formula & space group & system & functional & remark & result \\
\hline
ilmenite-type calcium stannate & - & Ir$_{Sn}$ center, 1 in 8 & LDA & - & calculated gap between filled and empty levels 0.000 eV \\
perovskite TiYO$_{3}$ & - & Ge$_{O}$ center (4-fold site), 1 in 24 & r2SCANh & - & calculated gap between filled and empty levels 0.925 eV; net spin moment of the cell 6 μB; largest spin moment on one atom 0.708 μB \\
SbTe & P-3m1 & Li substituting for Sb (site 2 of 3), 16.7% Li & HSE06+D3(BJ) & - & calculated gap between filled and empty levels 0.000 eV \\
Y2Si2O7 & P21/m & Ti substituting for Y, 1 in 8 & r²SCAN & - & calculated gap between filled and empty levels 1.121 eV \\
antifluorite magnesium silicide & - & Pb$_{Mg}$ center, 1 in 16 & r²SCAN & - & calculated gap between filled and empty levels 0.000 eV \\
K2Li2RhO4 & C2/m & - & HSE06 & - & calculated gap between filled and empty levels 1.199 eV; largest spin moment on one atom 0.636 μB \\
rock-salt SnSe & Fm-3m & Co substituting for Sn, 12.5% Co & HSE06 & doubtful: the moment doesn't fit the electron count, so bands are partly filled on this k-mesh & calculated gap between filled and empty levels 0.000 eV; net spin moment of the cell 2.251 μB; largest spin moment on one atom 1.947 μB \\
HgCd$_{2}$MgS$_{4}$ & I$\bar{4}$2m & As$_{S}$ center, 1 in 16 & PBEsol & - & calculated gap between filled and empty levels 0.000 eV \\
TeOSe & P2$_{1}$/m & Sb$_{Se}$ center, 1 in 8 & HSE06+D3(BJ) & - & calculated gap between filled and empty levels 0.836 eV; net spin moment of the cell 1 μB; largest spin moment on one atom 0.421 μB \\
chalcopyrite-type CuPN$_{2}$ & - & Pd$_{Cu}$ center, 1 in 16 & mBEEF & - & calculated gap between filled and empty levels 0.808 eV \\
In$_{2}$AgPo$_{3}$At & P1 & - & SOGGA & - & calculated gap between filled and empty levels 0.066 eV \\
In4GaAs2Sb3 & I-4m2 & neutral Ga-on-In antisite (next to 4 Sb), 30-atom cell & HSE06 & - & calculated gap between filled and empty levels 0.091 eV \\
MnZrSr$_{2}$O$_{6}$ & Fm$\bar{3}$m & S$_{O}$ center, 1 in 24 & HLE16 & not the ground state & calculated gap between filled and empty levels 0.000 eV \\
SnGe & P$\bar{6}$m2 & - & r²SCAN & - & calculated gap between filled and empty levels 0.000 eV \\
SnGeSi$_{14}$ & R3m & neutral Va$_{Si}$ center (site 9 of 14), 48-atom cell & r²SCAN & - & calculated gap between filled and empty levels 0.000 eV \\
Li3RhH4 & Cmcm & Co substituting for Rh, 1 in 8 & PBEsol & - & calculated gap between filled and empty levels 0.036 eV \\